Formula  System  Functional  Remark  non-dissociative adsorption energy (negative if bound) [eV]
amorphous Si3N4, surface groups: 4.3 NH2/nm² + 4.3 NH/nm²  (cyclopentadienyl)tris(dimethylamido)hafnium adsorbed on a full inhibitor layer of acetic acid (bound by AcOH + NH2* → C2H3O2* + NH3; 4.3 per nm²), cell footprint 1.16 nm²  optB88-vdW//r²SCAN+rVV10  not checked against measurements; one patch of a glass that a learned potential made; the slab has a lower form  -1.14
methylated a-SiO2 representing SiOCH, with surface densities of 2.8 nm⁻² for Si-CH3 and 1.4 nm⁻² for OH  (3-aminopropyl)triethoxysilane adsorbed, cell footprint 1.45 nm²  HSE06-D3(BJ)//r²SCAN+rVV10  not checked against measurements; one patch of a glass that a learned potential made; the slab may have a lower form  -1.56
a-Al2O3 slab with 7.2 surface OH per nm²  MoCl5 adsorbed on a full inhibitor layer of phenol (bound by phenol + OH* → C6H5O* + H2O; 3.6 per nm²), cell footprint 1.11 nm²  rev-vdW-DF2//r²SCAN+rVV10  not checked against measurements; one patch of a glass that a learned potential made; the slab has a lower form  -0.62
pristine W(110)  TaCl5 adsorbed on a full inhibitor layer of (dimethylamino)trimethylsilane (bound by SiMe3(NMe2) → SiC5H14N* + ½ H2; 2.0 per nm²), less one molecule per cell,, cell footprint 1.48 nm²  rev-vdW-DF2//r²SCAN+rVV10  not checked against measurements  -4.65